DFT results

[DFT (r2SCAN)] amorphous InGaZnO4 of low density (4.75 g/cm³), O atom (of a hydroxyl; neighbours Ga at 1.98 Å (which has 4 O), In at 2.32 Å (5 O); H at 0.962 Å; 0.96 Å from the defect) at interstitial H (charge -1; as a hydroxyl; nearest metals Ga at 2.6 Å, In at 2.9 Å, In at 3.0 Å, Ga at 3.8 Å and Zn at 3.8 Å) (remark: such values missed their lab check; a learned potential made the glass; metals trap two of the electrons, and in HSE06 such forms are almost never as stable as charge +1): electric quadrupole coupling constant C_Q of the O-17 nucleus = -7.80 MHz, quadrupolar asymmetry parameter ηQ = 0.51